Computed values

According to DFT (r2SCAN), S substituting for Al at the Σ5 (310)[001] symmetric tilt grain boundary in NiAl with the CsCl structure (one solute per 0.78 nm² of GB, occupying the Al site that is most compressed) (remark: not checked against measurements) has a segregation energy from a substitutional site in bulk NiAl (negative if bound) of -0.37 eV.